[ωB97M-V/SMD//B3LYP-D4] aqueous cleavage of the Si-O bond of Si(OSiH3)2(O⁻)-OSiH3 (a cluster model of SiO2 in an alkali) by HF with H3O⁺, with 3 extra water molecules treated explicitly, 1 mol L⁻¹ preassembled etchant, via an associative pathway (remark: this method missed its lab check; the change with temperature is unreliable): overall free-energy barrier ΔG‡ (80 °C, largest climb from the reactants or any earlier minimum) = 39.0 kJ mol⁻¹, log10 k (Eyring, per bond, k in s⁻¹, 80 °C, 1 M preassociated etchant) = 7.1
[ωB97M-V//ωB97X-D3(BJ)] gas-phase dissociation GaMe3(py) → GaMe2(py) + CH3, py: pyridine (remark: not checked against measurements): bond strength (BDE, 0 K) = 3.09 eV
[HSE06] zircon-type hafnium silicate, Al_{Si}-Va_{O} associate, most stable geometry for each charge state (remark: not checked against measurements): lowest principal elastic dipole moment at charge +1 and EF = Ev (positive sign: defect expands the lattice) = -2.5 eV, intermediate principal component of the defect elastic dipole in charge state +1, Fermi energy at the valence-band maximum, positive for a defect that expands the host = 3.6 eV, largest eigenvalue of the defect force-dipole tensor at charge +1, with the Fermi level at the valence band edge (positive when the defect expands the lattice) = 14.1 eV
[HSE06 ΔSCF on r2SCAN+rVV10 geometries] hydroxylated α-cristobalite SiO2(101) (single silanols, 4.9 OH/nm²), C atom (bonded to 2 H, O and C; one of 5 alike) of intact adsorbed Ta(OEt)5, at a coverage of 0.61/nm² (remark: not checked against measurements): core-level C 1s binding-energy shift (relative to C bonded to 2 H, O and C in gaseous Ta(OEt)5) = -0.28 eV
[HSE06 at r2SCAN's lattice] wurtzite gallium nitride, Fe_{Ga}-Li_{i} associate, charge state 0, Cs symmetry: average Li–N bond length over 2 bonds to the defect Li = 1.887 Å
[HSE06 on r2SCAN geometries] single interstitial In atom in a-CaMgSi2O6, q = +2 e, Fermi level in mid-gap, arithmetic mean over the global-minimum sites of the cells (remark: not checked against measurements; a learned potential made the glass): solution energy (atomic In reference) = -1.02 eV
[HSE06 on r2SCAN+rVV10 geometries] La/Li-substituted BaZrO3 in the perovskite structure (1 Ba-site La and 1 Ba-site Li per 8 f.u.), Pm-symmetry configuration, lowest in energy of those found, stress σ = 0 (remark: not checked against measurements): calculated bandgap = 4.93 eV
[HSE06] an O vacancy with added Cl near the interface of Al2O3 on Si(001), 0.2 Å into the amorphous Al2O3 from interface 1, the upper (001) face of Si against Al2O3 (remark: one site in one model; a metastable level; this method missed its lab check): 0/-1 trap level above the silicon valence band edge = 0.77 eV
[ωB97X-D3(BJ)] product complex for the gas-phase ligand-exchange reaction RuH2Cl2 + AlH3 → RuH3Cl + AlH2Cl, on the triplet surface: d(Al–Cl) for the bond formed by the reaction = 2.16 Å, MBO(Al–Cl) for the bond formed during the reaction = 0.94
[r2SCAN+rVV10] antipolar Pbca phase of HfO2 with Sc substituted on 6.25% of the cation sites and 1.56% of the O sites vacant for charge compensation, coherent with the (001) plane of the polar phase at 0% biaxial strain, in its own most stable orientation, one SQS supercell (Hf30Sc2O63) (remark: not checked against measurements): ΔE relative to the polar Pca2_1 film = -14.2 meV per formula unit
[r2SCAN + T-matrix] β-silicon nitride, B_{i} defect, net charge +1 e (remark: not checked against measurements; the defect's scattering is probably a little low; a charged defect's resonance can depend on the cell's size; this method makes the pure crystal's conductivity far too high): lowest resonance frequency of phonon scattering from scattering phase shifts, sharp and broad resonances alike = 5.2 THz
[HSE06] cubic indium oxide, W_{In}-O_{i} associate, most stable geometry for each charge state (remark: not checked against measurements): lowest principal elastic dipole moment at charge +3 and EF = Ev (positive sign: defect expands the lattice) = 4.8 eV, intermediate principal component of the defect elastic dipole in charge state +3, Fermi energy at the valence-band maximum, positive for a defect that expands the host = 8.3 eV, largest eigenvalue of the defect force-dipole tensor at charge +3, with the Fermi level at the valence band edge (positive when the defect expands the lattice) = 10.9 eV
[HSE06 on r2SCAN geometries] amorphous indium-zinc oxide (5:1 In:Zn), In atom (bonded to 5 O; 3.56 Å from the defect) at interstitial H (charge -1; as H on metal; nearest metals In at 1.8 Å, In at 1.9 Å, Zn at 2.2 Å, Zn at 3.5 Å and In at 3.5 Å) (remark: such values missed their lab check, which had only other elements; a learned potential made the glass; usually not the lowest form at this charge): quadrupole coupling constant C_Q of ¹¹⁵In = -257 MHz
[ωB97M-V//ωB97X-D3(BJ)] the gas-phase abstraction MoO2(acac)2 + OH → MoO2(CH3C(O)CHC(CH2)O)(acac) + H2O, acac: acetylacetonate: Eckart tunneling coefficient of the highest-lying transition state at 100 °C = 1, Eckart tunneling coefficient of the highest-lying transition state at 200 °C = 1, Eckart tunneling coefficient of the highest-lying transition state at 300 °C = 1, Eckart tunneling coefficient of the highest-lying transition state at 400 °C = 1
[r2SCAN+rVV10] hydroxylated α-Al2O3(0001) slab bearing 15.3 bridging OH per square nanometer of surface, band of the C-H stretch of CH bonded to two C (5 modes per cell) at the reacting site after the step O-H* + SiPh(OMe)3 → O-SiPh(OMe)2* + MeOH, 1.4 nm² supercell (remark: such values missed their lab check in r2SCAN+rVV10; the product may have lower forms): minimum harmonic wavenumber among the band's modes = 3135 1/cm, ν̃_harm of the band's highest-wavenumber component = 3170 1/cm
[r2SCAN+rVV10] one B atom on free-standing monolayer 1H-WS2 with two S vacancies, one in each face and as close as they can be (remark: barely checked against measurements): binding energy Eb at the lowest-energy site (with respect to the isolated atom, positive for binding) = 5.42 eV, ΔE_trap at the deepest site (relative to a pristine-sheet adatom, negative if trapped) = -3.36 eV